Calculations on an isolated 1.36 nm thick (110) slab of cubic Ir [Fm-3m] (10 atomic layers, 300 K, current along [1-10]) with RPBE on rescaled r2SCAN geometries (remark: not checked against measurements) yield a ballistic conductance per unit width at E − E$_{F}$ = -0.2 eV of 25.7 G₀/nm, a ballistic conductance per unit width at E − E$_{F}$ = -0.1 eV of 26.6 G₀/nm, a ballistic conductance per unit width at E − E$_{F}$ = +0.1 eV of 26.5 G₀/nm and a ballistic conductance per unit width at E − E$_{F}$ = +0.2 eV of 28.5 G₀/nm. With PBEsol on rescaled r2SCAN geometries, we obtain for an isolated 0.67 nm thick (110) slab of cubic Rh [Fm-3m] (5 atomic layers, with 9.8 O atoms/nm² adsorbed in an ordered layer on the top face, 300 K, current along [1-10]) (remark: not checked against measurements; functionals differ widely on its moments) a conductance per unit width in the ballistic limit of 13.0 G₀/nm, a ballistic electrical conductance divided by cross-section area of 1.50 ×10¹⁵ S/m², a ratio of ballistic conductance per cross-sectional area to that of the bulk of 0.647, a fraction of bulk conductivity at the same constant scattering time of 0.355 and a G$_{bal}$/G$_{bal}$,clean along the same crystal direction of 0.808. Calculations on an isolated 1.78 nm thick (110) slab of cubic Mo [Im-3m] (8 atomic layers, with 7.1 N atoms/nm² adsorbed in an ordered layer on the top face, 300 K, current along [001]) with PBEsol on rescaled r2SCAN geometries (remark: not checked against measurements) yield a ballistic conductance per unit width at E − E$_{F}$ = -0.2 eV of 22.3 G₀/nm, a ballistic conductance per unit width at E − E$_{F}$ = -0.1 eV of 21.7 G₀/nm, a ballistic conductance per unit width at E − E$_{F}$ = +0.1 eV of 20.4 G₀/nm and a ballistic conductance per unit width at E − E$_{F}$ = +0.2 eV of 22.2 G₀/nm. With PBEsol + non-self-consistent spin-orbit coupling on rescaled r2SCAN geometries, we obtain for an isolated 3.13 nm thick (100) slab of cubic RuAl [Pm-3m] (21 atomic layers, both faces Al-terminated, 300 K, current along [011]) (remark: not checked against measurements) a conductance per unit width in the ballistic limit of 45.2 G₀/nm, a ballistic electrical conductance divided by cross-section area of 1.12 ×10¹⁵ S/m², a ratio of ballistic conductance per cross-sectional area to that of the bulk of 0.839 and a fraction of bulk conductivity at the same constant scattering time of 0.826.